Simulation summary

When Mo(N(CH3)2)4 adsorbed on Mo(110) precovered with 9.1 NH per nm² (slab cell with a surface area of 1.75 nm²) is calculated with r2SCAN+rVV10//rev-vdW-DF2 (remark: the same calculation in rev-vdW-DF2 missed its lab check on clean surfaces; the layer rearranges into a higher form than its reference, and a lower one may exist; an adsorbed state may be short-lived), the adsorption energy penalty vs. the clean surface (positive = weaker binding) is 2.61 eV. When the O adatom on Cp-covered Ru(0001) (1.3 Cp nm⁻²) (slab cell with a surface area of 1.59 nm²) is calculated with r2SCAN+rVV10//rev-vdW-DF2 (remark: the same calculation in rev-vdW-DF2 missed its lab check on clean surfaces; the clean surface's cell may differ in width), the adsorption energy penalty vs. the clean surface (positive = weaker binding) is 0.05 eV.